We ran GGA-PBE on a sheet of WMoSTe3 and found that its average in-plane Young's modulus of the sheet is 91.81 N/m. We ran GGA-PBE on a two-dimensional (2D) nanosheet of SiGeS2Se2 and found that its average in-plane Young's modulus of the sheet is 77.95 N/m. When a sheet of CdBr2 is calculated with RPBE, the average in-plane Young's modulus of the sheet is 18.58 N/m. We ran GGA-PBE on a two-dimensional (2D) nanosheet of MoTe2 and found that its average in-plane Young's modulus of the sheet is 77.26 N/m. We ran GGA-PBEsol on a sheet of CdF2 and found that its average in-plane Young's modulus of the sheet is 38.68 N/m. We ran GGA-PBEsol on a sheet of Ge2Bi2S5 and found that its average in-plane Young's modulus of the sheet is 135.8 N/m. We ran GGA-PBE on a two-dimensional (2D) nanosheet of WO2 and found that its average in-plane Young's modulus of the sheet is 239.9 N/m. We ran MACE-MPA-0 (machine-learned potential) on a two-dimensional (2D) nanosheet of PdBr2 and found that its average in-plane Young's modulus of the sheet is 26.76 N/m. We ran revPBE+D3(BJ) on a two-dimensional (2D) nanosheet of InTe and found that its average in-plane Young's modulus of the sheet is 17.40 N/m. When a two-dimensional (2D) nanosheet of AgBr is calculated with GFN1-xTB (tight binding), the average in-plane Young's modulus of the sheet is 13.80 N/m. We ran WC on a sheet of In2SeS and found that its average in-plane Young's modulus of the sheet is 53.99 N/m. When a two-dimensional (2D) nanosheet of PbI2 is calculated with r²SCAN, the average in-plane Young's modulus of the sheet is 14.84 N/m.